Computed values

threefold-coordinated Si atom bonded to one Ge, one O and one Si near the interface of SiO2 with Si0.5Ge0.5(001) pseudomorphically strained to Si, 0.7 Å into the Si0.5Ge0.5 from interface 2, total charge -1, reaction: Si-H → bare Si + H in a nearby bond by r²SCAN (remark: one path at one site in one model; more than one step, with one saddle converged; the same calculation in HSE06 missed its lab check) -> energy of the transition state relative to the neutral passivated site alone and an electron at the conduction edge of Si0.5Ge0.5 3.00 eV